- Ba3Zn2As2O2 (C2/m): derived from G₀W₀@r2SCAN (with r2SCAN's spin-orbit coupling added) theoretical absolute difference between the G0W0+SOC band gap and 1.7 eV 0.26 eV
- Zn3Ba2As2O2 (I4/mmm): derived from G₀W₀@r2SCAN (with r2SCAN's spin-orbit coupling added) theoretical absolute difference between the G0W0+SOC band gap and 1.7 eV 0.56 eV